| formula | space group | functional | max. spin moment in a sphere (excl. Dy-4f moments) [Bohr magnetons] | ΔE (lowest non-altermagnetic order minus lowest altermagnetic order) [meV per magnetic atom] |
|---|---|---|---|---|
| orthorhombic EuDyCuS3 | Pnma, orthorhombic | DFT-r2SCAN | 6.83 | -0.4 |